DFT results

OH adsorbed on the Al/Ir-terminated IrAl(110) surface
functional: r2SCAN+rVV10//rev-vdW-DF2
remark: the same calculation in rev-vdW-DF2 missed its lab check
formation energy (against H2O(g) and H2(g)): -0.68 eV

CH3CH2CH2CH2 adsorbed on the N/Ti-terminated TiN(100) surface
functional: RPBE//rev-vdW-DF2
remark: the same calculation in rev-vdW-DF2 missed its lab check
formation energy (against CH4(g) and H2(g)): 3.64 eV

F_O in amorphous In-Zn oxide (In:Zn = 1:1), oxygen position formerly bound to zinc at 1.93, 1.95 and 2.18 Å and indium at 2.05 Å, Fermi level at the bottom of the conduction band, relative to half a molecule each of F2 and O2
functional: DD-PBE0
remark: a learned potential made the glass; not checked against measurements; one site in one model
formation energy (charge +1): -0.96 eV

Ni(CO) adsorbed on the Al/Ni-terminated NiAl(110) surface
functional: optB88-vdW//rev-vdW-DF2
remark: the same calculation in rev-vdW-DF2 missed its lab check
formation energy (against Ni(s), CH4(g), H2O(g) and H2(g)): 1.84 eV

Cl on O's site in amorphous In-Ga-Zn oxide (In:Ga:Zn = 1:3:2), at an O site originally bonded to Ga at 1.85 Å, In at 2.06 Å, In at 2.12 Å, Zn at 2.47 Å, Fermi level at the conduction band minimum, against ½Cl2 and ½O2
functional: DD-PBE0
remark: a learned potential made the glass; not checked against measurements; one site in one model
formation energy (charge +1): 3.15 eV

Ir(cod) adsorbed on Si-terminated IrSi(011) (axes b < a < c), cod: 1,5-cyclooctadiene
functional: RPBE//rev-vdW-DF2
remark: the same calculation in rev-vdW-DF2 missed its lab check
formation energy (against Ir(s), CH4(g) and H2(g)): 8.54 eV

an O vacancy near the interface of orthorhombic Hf0.5Zr0.5O2(100) on amorphous SiO2, 0.4 Å into the orthorhombic Hf0.5Zr0.5O2 from interface 2, at a site bonded to 1 Hf + 1 Zr, Fermi level at the VBM of orthorhombic Hf0.5Zr0.5O2, against O2 molecules
functional: r2SCAN
remark: one site in one model; not checked against measurements
formation energy (charge +2): -1.03 eV
formation energy (charge +1): 2.80 eV
formation energy (charge 0): 6.56 eV

CH3NHCH2/W(110)
functional: r2SCAN+rVV10//rev-vdW-DF2
remark: the same calculation in rev-vdW-DF2 missed its lab check
formation energy (against CH4(g), NH3(g) and H2(g)): 0.50 eV